Task: estimate the LAK on r2SCAN geometries result for an In atom (neighbours O at 2.07, 2.11 and 2.14 Å; nearest metal Ga at 3.01 Å; 2.21 Å from the defect) with the most spin in its sphere at an O vacancy holding one H (charge 0; as H on metal; the missing O was bonded to 2 In and 2 Ga; nearest metals Ga at 1.9 Å, Ga at 2.1 Å, In at 2.2 Å, In at 2.6 Å and Ga at 3.4 Å) in a-In-Ga-O (cation ratio In:Ga = 2:1) (remark: not checked against measurements; a learned potential made the glass; the structure isn't a minimum in HSE06; it may ionize in a larger cell; the isotropic part lacks core polarization; this form is never the stable one in HSE06).
Answer: Fermi contact term for ¹¹⁵In 4915 MHz, ¹¹⁵In hyperfine interaction along the principal axis of weakest coupling 4825 MHz, ¹¹⁵In HFCC (intermediate-magnitude principal component) 4829 MHz and largest-magnitude principal value of the ¹¹⁵In hyperfine tensor 5090 MHz

Task: estimate the r2SCAN result for lithium diffusion via vacancies in Ni2Al3 [P-3m1] (Al-site substitutional–vacancy pair, vacancy also on the Al site) (remark: not checked against measurements; an upper bound; activation energies built on it missed their lab check).
Answer: migration energy in the (001) plane 0.97 eV, upper bound on the migration barrier for three-dimensional diffusion 1.27 eV and E_saddle,max (solute hops) − E_min (solute–vacancy pair) 0.23 eV

Task: estimate the r2SCAN-D4//ωB97X-D3(BJ) result for an intermediate minimum on the potential energy surface for the gas-phase ligand exchange TaHI4 + AlH3 → TaH2I3 + AlH2I (singlet spin state, old bonds retained alongside the new) (remark: not checked against measurements).
Answer: H − H(separated reactants) at 298 K -120.2 kJ/mol

Task: estimate the ωB97M-V/SMD//B3LYP-D4 result for the second TS of Si-N bond breaking in the Si₃N₄ model cluster Si(NH2)2(OH)-NH2 by HF together with H3PO4 in aqueous solution (3 further explicit waters, etchant at 1 mol/L, its parts already together, associative path; at this point: 2 H transfers).
Answer: WBI of the Si–N bond to the leaving group 0.43, IAO partial charge of the central Si 1.81 e and q_IAO(leaving N) -0.78 e

Task: estimate the harmonic transition-state theory on r2SCAN+rVV10//rev-vdW-DF2 result for N2H4* → NH2NH* + H* on Mo(110) precovered with 12.5 CO/nm² (A = 1.12 nm²) (remark: the same calculation in rev-vdW-DF2 missed its lab check on clean surfaces' barriers).
Answer: 200 °C forward rate constant, log10(k/s⁻¹) 0.5, 300 °C forward rate constant, log10(k/s⁻¹) 2.7, 400 °C forward rate constant, log10(k/s⁻¹) 4.3 and log10 of the reverse rate coefficient in s⁻¹ per surface site at 300 °C, for unit coverages of the reacting species -6.2

Q: What does r2SCAN give for an O atom (bonded to 1 In and 2 Ga; to 1 In, 2 Ga and 1 Zn without the defect; 3.78 Å from the defect) at an O vacancy with one H 3.9 Å away (charge -1; as H on metal; the missing O was bonded to 2 Ga and 1 Zn; the metals nearest to the vacant site are Zn at 1.2 Å, Ga at 1.8 Å, Ga at 2.2 Å, Zn at 3.1 Å and Zn at 3.6 Å) in amorphous indium gallium zinc oxide with an atomic ratio of In:Ga:Zn = 1:3:2 (remark: such values missed their lab check; a learned potential made the glass; metals trap two of the electrons, and in HSE06 such forms are almost never as stable as charge +1; includes a lasting rearrangement of the glass)?
A: The ¹⁷O quadrupole coupling constant (C_Q) is 3.94 MHz and the electric field gradient asymmetry parameter is 0.86.

Q: What does DD-r2SCAN give for a nitrogen-for-oxygen substitution in A-La2O3 (spin magnetic moments of 2 and 1 μB in charge states +3 and +2, respectively) (remark: one charge is never the lowest (negative U); such values missed their lab check)?
A: The emission FWHM at 0 K for electron capture in charge state +3 is 0.48 eV.

Task: estimate the r2SCAN+rVV10 result for the band of the rock of CH3 bonded to N (mixed with the antisymmetric N-C stretch of CH3 bonded to N; the 2nd highest in wavenumber of 3 such; 3 modes per cell) at the reacting site after the step SiMe3(NMe2) → SiMe3* + NMe2* on bare (-111) surface of monoclinic ZrO2 (simulation cell of 1.3 nm²) (remark: not checked against measurements; the product may have lower forms).
Answer: IIR per cell (E ⊥ surface) 4.3 km/mol

Q: What does r2SCAN+rVV10 on r2SCAN geometries give for an extra Y atom in amorphous LaAlO3 (mean over cells' lowest sites) (remark: not checked against measurements; a learned potential made the glass; charge or spin leaves the guest in some cells)?
A: The (3+/2+) thermodynamic transition level above the valence band edge is 3.19 eV.

Task: estimate the r2SCAN on HSE06 geometries result for a niobium-for-hafnium substitution paired with a zirconium-for-hafnium substitution in baddeleyite-type HfO2 (spin-1 center in the -1 charge state, symmetry close to C1).
Answer: total spin population on the Hf atoms 0.11 electrons, total spin population on the Nb atoms 1.43 electrons, total spin population on the O atoms 0.43 electrons and total spin population on the Zr atoms 0.03 electrons

Q: What does rev-vdW-DF2 give for an ordered monolayer of the phosphonic acid C12H27O3P (R-PO(OH)2 → RPO3* + H2, R = dodecyl) on pristine Pt(111) (4.28 molecules per square nanometre, with 2 in the computational cell) (remark: this kind of calculation missed its lab check; such changes were mostly too negative)?
A: The ΔΦ is -1.56 eV.

Task: estimate the r2SCAN with semicore states result for an O atom (bonded to 3 In at 2.09 to 2.21 Å) in amorphous In-Ga-Zn oxide (In:Ga:Zn = 10:1:1) (defect-free, quenched sample 7) (remark: such values missed their lab check; a learned potential made the glass).
Answer: ¹⁷O quadrupole coupling constant (C_Q) -2.86 MHz

Q: What does HSE06 give for a boron-for-silicon substitution paired with a carbon-for-silicon substitution in beta-Si3N4 (total magnetization (μB): 1 for q = 0, 0 for q = -1, metastable minimum for q = 0) (remark: the pair isn't bound at some charges; such values missed their lab check)?
A: The effective phonon energy at charge 0, 0/-1 configuration coordinate is 59 meV, the Franck–Condon energy EFC in final charge state -1, from the ground-state geometry of initial charge state 0 is 0.89 eV, the electron–phonon coupling strength (Huang–Rhys factor) in charge state -1, from the geometry of charge state 0 is 11, the effective phonon energy at charge -1, 0/-1 configuration coordinate is 71 meV and the emission FWHM at 0 K for electron capture in charge state 0 is 0.66 eV.

Q: What does r2SCAN+rVV10 with HSE06 band edges give for magnesium in an interstitial position in Al4Sb3As [P-43m] (atomically ordered alloy, each species in equilibrium with its pure elemental phase) (remark: a lower state may be missing; not checked against measurements)?
A: The formation energy with the Fermi level at midgap is 0.65 eV and the thermodynamically stable charge state at EF = E_VBM + Eg/2 is 2 e.

Q: What does PBEsol ΔSCF on HSE06 geometries give for a Hf atom (bonded to 5 O at 1.95 to 2.20 Å and 1 H at 2.02 Å; bonded to the added H; 0.8 Å into the amorphous HfO2 from the interface) at an O vacancy with added H (charge +1; 1.2 Å into the amorphous HfO2 from the interface) in a stack of amorphous SiO2 with an amorphous HfO2 overlayer (remark: atoms' shifts narrowly missed their lab check; one small model of the interface; the frozen core made Hf's shifts 21% too large in test molecules)?
A: The ΔEB(Hf 4f) relative to the same atom in the defect-free system is 0.30 eV, the Hf 4f chemical shift due to initial-state effects, relative to the same atom in the defect-free system is 0.39 eV and the final-state component of the Hf 4f CLS vs. the same atom in the defect-free cell is -0.09 eV.

Task: estimate the LDA on r2SCAN+rVV10 geometries result for a ferroelectric Pca2_1 Hf0.5Zr0.5O2(001) film sandwiched between O-terminated IrO2(100) electrodes under short-circuit conditions (10 cation planes thick, ordered alloy, rutile IrO2 strained to fit the film, abrupt single-domain model, polarization counted from cubic fluorite) (remark: not checked against measurements; the film became distorted at an interface).
Answer: out-of-plane electric field in the film (negative when opposite to the polarization) -8.3 MV/cm

Q: What does ωB97M-V/SMD//B3LYP-D4 give for water-induced Si–Si bond scission in the SiH2(SiH3)-SiH3 cluster model of silicon in aqueous solution (direct reaction in pure water with 2 more waters included explicitly, no intermediate adduct) (remark: this method missed its lab check)?
A: The gas-phase electronic contribution to the activation free energy at 25 °C is 163.5 kJ/mol, the contribution of implicit solvation to the free energy of activation at 25 °C is -60.6 kJ/mol, the ZPE contribution to ΔG‡ at 25 °C is 4.0 kJ/mol, the thermal enthalpy part of the Gibbs energy barrier at 25 °C is -4.2 kJ/mol and the activation entropy term −TΔS‡ at 25 °C is 48.7 kJ/mol.

Q: What does LAK on r2SCAN geometries give for an O atom (bonded to 2 Ga and 1 Zn; 3.60 Å from the defect) at an O vacancy holding one H (charge -1; as H on metal; the missing O was bonded to 1 In, 1 Ga and 1 Zn; nearest metals Ga at 1.8 Å, Zn at 2.1 Å, In at 2.6 Å, Zn at 3.0 Å and Ga at 3.2 Å) in amorphous indium gallium zinc oxide with an atomic ratio of In:Ga:Zn = 1:2:1 (remark: such values missed their lab check; a learned potential made the glass; it may ionize in a larger cell; metals trap two of the electrons, and in HSE06 such forms are almost never as stable as charge +1)?
A: The ¹⁷O quadrupole coupling constant (C_Q) is 5.11 MHz.

Task: estimate the PBEsol result for the band of the O-H stretch of weakly hydrogen-bonded OH bonded to Ga (one mode per cell) at the reacting site before the step O-H* + O-ZnEt* → (O)2Zn* + C2H6 (earlier: ZnEt2 binds at O-H and loses Et as C2H6) on amorphous InGaZnO4 surface with 6.9 OH groups per nm² (simulation cell of 1.2 nm²) (remark: not checked against measurements; one small patch, and a learned potential made the glass; rough, from few k-points).
Answer: IR intensity per cell summed over both in-plane directions 440 km/mol

Task: estimate the LAK on r2SCAN geometries result for an O atom (bonded to 2 In and 2 Zn; 3.53 Å from the defect) at interstitial H (charge +1; as a hydroxyl; nearest metals Zn at 2.4 Å, Zn at 2.6 Å, In at 2.7 Å, In at 2.9 Å and In at 2.9 Å) in a-In-Zn-O (cation ratio In:Zn = 2:1) (remark: such values missed their lab check; a learned potential made the glass; the sign means little, as η is near 1).
Answer: ¹⁷O quadrupole coupling constant (C_Q) 3.18 MHz

Task: estimate the r2SCAN result for Cd_Ga at the Sb core of the 90° Shockley partial dislocation in GaSb [F-43m] (Burgers vector 1/6⟨112⟩, line along ⟨110⟩, glide plane (111), core structure: glide set, with the double-period reconstruction, one defect per 17.3 Å of line) (remark: this method missed its lab check in Si; includes the potential of a charged line, which depends on the cell).
Answer: defect–dislocation binding energy for q = -1, positive for attraction 0.60 eV

Q: What does ωB97X-D3(BJ) give for the gas-phase ligand exchange SiHI2CH3 + Al(CH3)3 → SiI2(CH3)2 + AlH(CH3)2?
A: The molar activation entropy from infinitely separated reactants along the singlet reaction path at 1 bar and 298 K is -197.5 J/(mol K) and the zero-point vibrational energy contribution to the enthalpy of activation from separated reactants along the singlet path is 10.0 kJ/mol.

Q: What does RPBE on r2SCAN geometries give for interstitial Y in amorphous Zr41Si11N48 (largest-void insertion with ionic relaxation, mean of the per-site values) (remark: the same calculation in r2SCAN missed its lab check; a learned potential made the glass; other atoms move most in some hops; an estimate, as the glass settled further at some sites; single hops understate the barrier to diffusion)?
A: The insertion energy at the transition state of the easiest hop, with respect to bulk Y is 0.85 eV.

Task: estimate the r2SCAN result for an O atom (bonded to 3 In and 1 Zn; 3.64 Å from the defect) at an O vacancy (charge +2; the missing O was bonded to 2 In and 1 Ga; nearest metals Ga at 2.2 Å, In at 2.3 Å, In at 2.4 Å, Zn at 3.0 Å and In at 3.0 Å) in amorphous In-Ga-Zn oxide (In:Ga:Zn = 4:1:1) (remark: not checked against measurements; a learned potential made the glass; includes a lasting rearrangement of the glass; without the cell's charged background, about 0.2 eV higher per unit of positive charge; with the core hole its sign may differ).
Answer: O 1s BE shift (initial state only) vs. mean O BE of the defect-free film 0.27 eV and O 1s binding energy shift in the initial-state approximation, relative to the same atom without the defect -0.07 eV